When Au on Si's site in diamond cubic Si in Fd-3m is calculated with DD-RSH-CAM (remark: unreliable, as a larger cell changes the relaxation energy greatly), the mean phonon energy of the q → q − 1 electron-capture transition with q = +1 is 39 meV.